Computed values

Task: estimate the DFT-r2SCAN result for zirconium-tantalum-silicon metallic glass (60 at.% Zr, 34 at.% Ta and 6 at.% Si) (remark: a learned potential made the glass; this method failed its lab check).
Answer: thermal conductivity (electron + phonon) at 600 K 10.4 W/mK

Q: What does DFT-r2SCAN give for copper-lanthanum-magnesium metallic glass (64 at.% Cu, 23 at.% La and 13 at.% Mg) (remark: a learned potential made the glass; this method failed its lab check)?
A: The thermal conductivity (electron + phonon) at 100 K is 2.23 W/mK, the thermal conductivity (electron + phonon) at 150 K is 3.21 W/mK, the thermal conductivity (electron + phonon) at 200 K is 4.17 W/mK, the thermal conductivity (electron + phonon) at 250 K is 5.12 W/mK, the thermal conductivity (electron + phonon) at 400 K is 7.89 W/mK and the thermal conductivity (electron + phonon) at 500 K is 9.73 W/mK.

Task: estimate the DFT-r2SCAN result for amorphous tungsten-silicon-nitrogen (56 at.% W, 5 at.% Si and 39 at.% N) (remark: a learned potential made the glass; this method failed its lab check).
Answer: thermal conductivity (electron + phonon) at 100 K 1.21 W/mK, thermal conductivity (electron + phonon) at 150 K 1.69 W/mK, thermal conductivity (electron + phonon) at 200 K 2.14 W/mK, thermal conductivity (electron + phonon) at 250 K 2.60 W/mK, thermal conductivity (electron + phonon) at 400 K 3.98 W/mK and thermal conductivity (electron + phonon) at 500 K 4.93 W/mK

Task: estimate the DFT-r2SCAN result for nickel-magnesium-silicon metallic glass (69 at.% Ni, 12 at.% Mg and 19 at.% Si) (remark: a learned potential made the glass; this method failed its lab check).
Answer: thermal conductivity (electron + phonon) at 100 K 2.92 W/mK, thermal conductivity (electron + phonon) at 150 K 4.22 W/mK, thermal conductivity (electron + phonon) at 200 K 5.45 W/mK, thermal conductivity (electron + phonon) at 250 K 6.65 W/mK, thermal conductivity (electron + phonon) at 400 K 10.2 W/mK and thermal conductivity (electron + phonon) at 500 K 12.5 W/mK